Q: What does PET-OMat-S (machine-learned potential) give for Ce2Ru2Al2C [C2/m]?
A: The enthalpy of formation is -0.44 eV/atom.

Task: estimate the SCAN result for SrIr2B2 [Fddd] (remark: doubtful: it includes the strain energy of another functional's geometry).
Answer: enthalpy of formation -0.70 eV/atom